- the gas-phase ligand exchange Cu(P(CH3)3)(acac) + Si2H6 → CuH(P(CH3)3) + CH3C(O)CHC(CH3)OSiH2SiH3, acac: acetylacetonate: r²SCAN-D4 on a saddle from the learned potential OrbMol-v2 (remark: not checked against measurements; DFT didn't confirm this saddle) singlet transition-state energy without ZPE relative to the free reactants 70.3 kJ mol⁻¹